With B2GP-PLYP-D3(BJ)//ωB97X-D3(BJ), we obtain for the gas-phase dissociative electron attachment e⁻ + AuMe → Au + CH3⁻ (remark: not checked against measurements) a thermochemical threshold at 0 K of 2.68 eV.
With B2GP-PLYP-D3(BJ)//ωB97X-D3(BJ), we obtain for the gas-phase ion-pair formation e⁻ + InMe2(NCO) → InMe2⁺ + NCO⁻ + e⁻ (remark: not checked against measurements) a thermochemical threshold at 0 K of 6.49 eV.
Calculations on the gas-phase dissociative ionization e⁻ + IrI(CO)2 → IrI(CO) + CO⁺ + 2 e⁻ with B2GP-PLYP-D3(BJ)//ωB97X-D3(BJ) (remark: not checked against measurements; includes a large, rough spin-orbit shift; a ground state's spin is unsure) yield a thermochemical threshold at 0 K of 16.85 eV.
With ωB97M-V//ωB97X-D3(BJ), we obtain for the gas-phase ion-pair formation e⁻ + RhCp(CO)(py) → Rh(CO)(py)⁺ + Cp⁻ + e⁻ (py: pyridine) (remark: not checked against measurements; a ground state's spin is unsure) a thermochemical threshold at 0 K of 7.60 eV.
Calculations on the SiHFBr + Br⁻ channel of DEA to gaseous SiHFBr2 with CCSD(T)//ωB97X-D3(BJ) (remark: not checked against measurements) yield a thermochemical threshold at 0 K of 0.79 eV.
Calculations on the gas-phase dissociative ionization e⁻ + WOF4(NHMe2) → WF4(NHMe2) + O⁺ + 2 e⁻ with r2SCAN-D4//ωB97X-D3(BJ) (remark: not checked against measurements) yield a thermochemical threshold at 0 K of 21.36 eV.
With r2SCAN-D4//ωB97X-D3(BJ), we obtain for the gas-phase dissociative ionization e⁻ + Zn(allyl)2 → Zn(allyl) + allyl⁺ + 2 e⁻ (remark: not checked against measurements) a thermochemical threshold at 0 K of 10.36 eV.
Calculations on electron-impact ion-pair formation from gas-phase MoO2S giving MoO2⁺ and S⁻ with CCSD(T)//ωB97X-D3(BJ) (remark: not checked against measurements; some of this molecule's thresholds have a large triples correction) yield a thermochemical threshold at 0 K of 10.71 eV.
Calculations on the gas-phase ion-pair formation e⁻ + Ta(O)Me3 → TaMe3⁺ + O⁻ + e⁻ with ωB97M-V//ωB97X-D3(BJ) (remark: not checked against measurements) yield a thermochemical threshold at 0 K of 13.29 eV.
With r2SCAN-D4//ωB97X-D3(BJ), we obtain for electron-impact ion-pair formation from gas-phase ZrF4(NH3) giving ZrF3(NH3)⁺ and F⁻ (remark: not checked against measurements) a thermochemical threshold at 0 K of 9.44 eV.
Calculations on the gas-phase ion-pair formation e⁻ + Ti(NCO)(OMe)3 → Ti(OMe)3⁺ + NCO⁻ + e⁻ with B2GP-PLYP-D3(BJ)//ωB97X-D3(BJ) (remark: not checked against measurements) yield a thermochemical threshold at 0 K of 7.45 eV.
With ωB97M-V//ωB97X-D3(BJ), we obtain for electron-impact ion-pair formation from gas-phase GeClBr2 giving GeBr2⁺ and Cl⁻ (remark: not checked against measurements) a thermochemical threshold at 0 K of 8.05 eV.
With ωB97M-V//ωB97X-D3(BJ), we obtain for the gas-phase dissociative electron attachment e⁻ + GeH2(OMe) → GeH(OMe) + H⁻ (remark: not checked against measurements) a thermochemical threshold at 0 K of 0.93 eV.
Calculations on the gas-phase dissociative ionization e⁻ + Mo(MeCp)(CO) → Mo(CO)⁺ + MeCp + 2 e⁻ with B2GP-PLYP-D3(BJ)//ωB97X-D3(BJ) (remark: not checked against measurements; a ground state's spin is unsure; spin-contaminated) yield a thermochemical threshold at 0 K of 10.77 eV.
Calculations on the CrOF + F⁻ channel of DEA to gaseous CrOF2 with CCSD(T)//ωB97X-D3(BJ) (remark: not checked against measurements; some of this molecule's thresholds have a large triples correction) yield a thermochemical threshold at 0 K of 1.72 eV.
Calculations on the gas-phase dissociative electron attachment e⁻ + Ir(EtCp)(CO)2 → Ir(CO)2 + EtCp⁻ with B2GP-PLYP-D3(BJ)//ωB97X-D3(BJ) (remark: not checked against measurements) yield a thermochemical threshold at 0 K of 2.72 eV.
Calculations on the gas-phase dissociative ionization e⁻ + RuI2(CO)2 → RuI(CO)2⁺ + I + 2 e⁻ with CCSD(T)//ωB97X-D3(BJ) (remark: not checked against measurements) yield a thermochemical threshold at 0 K of 10.39 eV.
Calculations on electron-impact ion-pair formation from gas-phase OsO3F2 giving OsO2F2⁺ and O⁻ with ωB97M-V//ωB97X-D3(BJ) (remark: not checked against measurements) yield a thermochemical threshold at 0 K of 12.18 eV.
With r2SCAN-D4//ωB97X-D3(BJ), we obtain for the gas-phase dissociative electron attachment e⁻ + VO2Cl → VO2⁻ + Cl (remark: not checked against measurements) a thermochemical threshold at 0 K of 2.49 eV.
Calculations on the gas-phase dissociative ionization e⁻ + NHMe → CH2=NH⁺ + H + 2 e⁻ (parent molecule: methylaminyl radical) with PBE0-D3(BJ)//ωB97X-D3(BJ) (remark: not checked against measurements) yield a thermochemical threshold at 0 K of 11.15 eV.
Calculations on electron attachment to an isolated V(SH)3 molecule with dissociation into neutral V(SH)2 and the SH⁻ anion with r2SCAN-D4//ωB97X-D3(BJ) (remark: not checked against measurements) yield a thermochemical threshold at 0 K of 0.96 eV.
With ωB97M-V//ωB97X-D3(BJ), we obtain for the gas-phase dissociative ionization e⁻ + AlH(vinyl) → Al(vinyl) + H⁺ + 2 e⁻ (remark: not checked against measurements) a thermochemical threshold at 0 K of 15.27 eV.
With PBE0-D3(BJ)//ωB97X-D3(BJ), we obtain for the gas-phase dissociative ionization e⁻ + HiPr-amd → (CH3)2CHNHC(CH3)NC(CH3)2 + H⁺ + 2 e⁻ (parent molecule: N,N'-diisopropylacetamidine) a thermochemical threshold at 0 K of 17.12 eV.
Calculations on dissociative electron capture by gaseous Si2Cl6 to give SiCl3⁻ and SiCl3 with B2GP-PLYP-D3(BJ)//ωB97X-D3(BJ) (remark: not checked against measurements) yield a thermochemical threshold at 0 K of 0.46 eV.
Calculations on the gas-phase dissociative ionization e⁻ + CrO2Me2 → Cr(O)Me2 + O⁺ + 2 e⁻ with CCSD(T)//ωB97X-D3(BJ) (remark: not checked against measurements; some of this molecule's thresholds have a large triples correction) yield a thermochemical threshold at 0 K of 19.07 eV.
Calculations on the gas-phase ion-pair formation e⁻ + SiHCl2Br → SiHCl2⁺ + Br⁻ + e⁻ with r2SCAN-D4//ωB97X-D3(BJ) (remark: not checked against measurements) yield a thermochemical threshold at 0 K of 8.49 eV.
Calculations on the neutral O loss channel in DEA to gaseous PO(OH)2 leaving P(OH)2⁻ as a loosely bound complex with B2GP-PLYP-D3(BJ)//ωB97X-D3(BJ) (remark: not checked against measurements; a ground state's spin is unsure) yield a thermochemical threshold at 0 K of 4.70 eV.
Calculations on the gas-phase dissociative ionization e⁻ + Sn(CH2SiMe3)Cl3 → SnCl3 + CH2SiMe3⁺ (rearranged) + 2 e⁻ with PBE0-D3(BJ)//ωB97X-D3(BJ) (remark: not checked against measurements) yield a thermochemical threshold at 0 K of 9.30 eV.
With B2GP-PLYP-D3(BJ)//ωB97X-D3(BJ), we obtain for dissociative electron capture by gaseous C2H4 to give CH2⁻ and CH2 (parent molecule: ethylene) (remark: not checked against measurements) a thermochemical threshold at 0 K of 6.77 eV.
With PBE0-D3(BJ)//ωB97X-D3(BJ), we obtain for the gas-phase dissociative electron attachment e⁻ + InOI → InO + I⁻ (remark: not checked against measurements) a thermochemical threshold at 0 K of -0.81 eV.
With PBE0-D3(BJ)//ωB97X-D3(BJ), we obtain for the SnI2 + H⁻ channel of DEA to gaseous SnHI2 (remark: not checked against measurements) a thermochemical threshold at 0 K of 0.61 eV.
Calculations on electron-impact ion-pair formation from gas-phase SiF3Cl giving SiF2Cl⁺ and F⁻ with PBE0-D3(BJ)//ωB97X-D3(BJ) (remark: not checked against measurements) yield a thermochemical threshold at 0 K of 12.07 eV.